Computed values

r2SCAN-D4//ωB97X-D3(BJ) gives the gas-phase dissociative electron attachment e⁻ + NiCl2(OMe2) → NiCl2⁻ + Me2O (remark: not checked against measurements) a thermochemical threshold Eth(0 K) of -1.80 eV. r²SCAN predicts that an O atom (bonded to 1 In, 1 Ga and 1 Zn; to 1 Ga and 2 Zn without the defect; 2.88 Å from the defect) at interstitial H (charge -1; as H on metal; nearest metals Zn at 1.6 Å, In at 1.8 Å, Zn at 3.0 Å, Ga at 3.2 Å and In at 3.3 Å) in amorphous phase of InGaZnO4 (270 K/ps quench) (remark: not checked against measurements; a learned potential made the glass; usually not the lowest form at this charge; includes a lasting rearrangement of the glass; without the cell's charged background, about 0.2 eV higher per unit of positive charge; with the core hole its sign may differ) has an initial-state ΔBE(O 1s) vs. the O mean in the defect-free film of -0.63 eV and an O 1s binding energy shift in the initial-state approximation, relative to the same atom without the defect of 0.16 eV. HSE06 on r2SCAN+rVV10 geometries predicts that wurtzite GaN with La on 16.7% of the cation sites (stress-free, one quasi-random Ga40La8N48 cell) (remark: this method missed its lab check) has a calculated Eg (counting any defect levels) of 2.53 eV. LAK + Boltzmann transport gives Si-terminated C54 TiSi2(010) roughened by a half-monolayer strip of its own atoms between two straight steps (cut with its top layer 0.72 Å above the next (Ti) layer, steps about 12.8 Å apart, 122 Å² surface cell, with a the shortest axis and c the longest) (remark: the same calculation in r2SCAN missed its lab check on pure metals; the bare face reconstructs in this cell) a drift-momentum loss fraction 1 − p on electron scattering (specular = 0) of 0.561, a Δρ·d per surface, thick-film limit, averaged over current directions of 10.86 μΩ cm nm, a Δρ·d per surface (thick-film limit, current along [100], parallel to the steps) of 5.98 μΩ cm nm and a surface-induced resistivity increment times thickness, Δρs·d, per surface (thick film, transport along [001], perpendicular to the steps) of 15.98 μΩ cm nm. transition-state theory on r2SCAN+rVV10 gives the reaction O-H* + HfCp2Me2 → O-Hf(C5H5)2Me* + CH4 (HfCp2Me2 = bis(cyclopentadienyl)dimethylhafnium) at a full inhibitor layer of aniline (bound by aniline + OH* → C6H6N* + H2O; 4.2 per nm²) on amorphous HfO2 with 6.7 OH per nm² (1.19 nm² cell, gas at 10 Pa) (remark: not checked against measurements; from a constrained structure, not a true saddle; one patch of a glass that a learned potential made; the final products' energy is unknown; with estimated vibrations) a log10 of the site-normalized net reaction rate in s⁻¹ at 150 °C, with competing channels neglected of -65.2, a log10 of the site-normalized net reaction rate in s⁻¹ at 250 °C, with competing channels neglected of -53.2 and a log10 of the site-normalized net reaction rate in s⁻¹ at 350 °C, with competing channels neglected of -45.1. rev-vdW-DF2//r2SCAN+rVV10 predicts that SiMe3(NMe2) adsorbed on bare Si(100), with buckled dimers (p(2×2)) (coverage 0.85 per nm², intact) (remark: the same calculation in r2SCAN+rVV10 missed its lab check) has an adsorbate binding energy Eb (more negative = stronger binding) of -1.53 eV. r2SCAN ΔSCF on r2SCAN+rVV10 geometries predicts that a C atom (bonded to 3 H and C; one of 4 alike) of intact adsorbed SiH3(NiPr2) on a-Al2O3 (7.2 F/nm²) (adsorbed at an areal density of 0.90/nm²) (remark: not checked against measurements; one small patch, and a learned potential made the glass; the surface is metastable, as it has a lower form; a bond of the surface opens) has a C 1s XPS chemical shift referenced to the C atom bonded to C and 3 H in the free SiH3(NiPr2) molecule of 0.87 eV, a C 1s BE shift due to initial-state effects (ref. C bound to 3 H and C in SiH3(NiPr2) vapour) of 1.59 eV and a relaxation contribution to the C 1s chemical shift, referenced to carbon bonded to 3 H and one C in the free SiH3(NiPr2) molecule of -0.72 eV. r²SCAN predicts that an additional antimony atom in the amorphous Si3N4 matrix (q = +1, average of the lowest-energy sites of the cells) (remark: this method missed its lab check; a learned potential made the glass; the guest binds to a flaw of the glass in some cells) has a d_min(Sb–X), X = any neighbouring atom of 2.15 angstrom. harmonic transition-state theory on RPBE//rev-vdW-DF2 gives the Langmuir–Hinshelwood reaction between NH3* and I* giving NH2* and HI* on Mo/N-terminated beta-Mo2N(001) (remark: the program warned about an electronic state) a 200 °C forward rate constant per site at unit coverages, log10(k/s⁻¹) of -9.8, a 300 °C forward rate constant per site at unit coverages, log10(k/s⁻¹) of -5.9 and a 400 °C forward rate constant per site at unit coverages, log10(k/s⁻¹) of -3.2. HISS gives a vacancy of O next to a vacancy of O in beta-Ga2O3 in C2/m (on the O site with 3 Ga neighbours at a mean 1.91 Å and the O site with 3 Ga neighbours at a mean 1.87 Å, net spin 1 μB at charge +1 and 0 μB at charge 0, in a metastable form at charge 0) (remark: one charge is never the lowest (negative U)) a ΔQ in the one-dimensional configuration coordinate diagram (+1/0) of 6.76 amu^½ Å and a maximum atomic displacement between charge states +1 and 0 of 0.73 angstrom. r2SCAN-D4/SMD//B3LYP-D4 gives H3O⁺-mediated Ge–O bond hydrolysis in GeH2(SiH3)–OH (SiGe cluster model) in aqueous solution (3 additional explicit H₂O, etchant at 1 mol L⁻¹, associative reaction path) (remark: this method missed its lab check; no saddle was found, so a constrained structure stands in for it) a Gibbs free energy of TS2 (Ge–O bond cleavage) relative to the separated reactants at 25 °C of 31.7 kJ/mol. r2SCAN+rVV10 gives the monoclinic P21/c phase of Hf0.5Zr0.5O2 with 1.56% uncompensated vacancies on the O sublattice (in-plane cell vectors of the polar phase's (111) plane scaled by +2% biaxial strain, own orientation of lowest energy, one special quasi-random Hf16Zr16O63 cell) a mass density of 8.257 g cm⁻³ and an effective frequency of the polar lattice vibrations of 343 cm^-1. RPBE//rev-vdW-DF2 gives SiCl adlayer on the Ni/Si-terminated NiSi(111) surface (simulation cell of 1.16 nm² in the surface plane) (remark: not checked against measurements; the surface itself rearranges; at best metastable in rev-vdW-DF2) an adlayer energy of formation normalized per adsorbate, 11.2 adsorbates per nm², reference gases SiH4, HCl and H2 of -0.01 eV. B2GP-PLYP-D3(BJ)//ωB97X-D3(BJ) gives the gas-phase dissociative ionization e⁻ + SnH3(NHMe) → SnH2(NHMe)⁺ + H + 2 e⁻ (remark: not checked against measurements) a thermochemical threshold Eth(0 K) of 9.63 eV. PBE0-D3(BJ)/SMD//B3LYP-D4 predicts that the aqueous reaction Si(OH)3-OH + NH3 (Si-O bond cleavage) (3 additional explicit H₂O, etchant at 1 mol L⁻¹, associative reaction path) (remark: this method missed its lab check; the change with temperature is unreliable) has a log₁₀(k_TST/s⁻¹) per bond (80 °C, [etchant] = 1 M) of -4.3. r2SCAN+rVV10 predicts that Pca2₁ Hf0.5Zr0.5O2 with Ga on 12.5% and Nb on 12.5% of the cation sites (zero external stress, one Hf12Zr12Ga4Nb4O64 SQS supercell, one domain, index 1 for the long axis and 3 for the polar axis, pointing along P relative to fluorite) (remark: not checked against measurements; uncertain, as one strain is very soft) has a piezoelectric strain coefficient d31 of -13.3 pm/V, a piezoelectric strain coefficient d32 of -3.3 pm/V, a piezoelectric strain coefficient d15 of -8.6 pm/V and a piezoelectric strain coefficient d24 of 12.3 pm/V.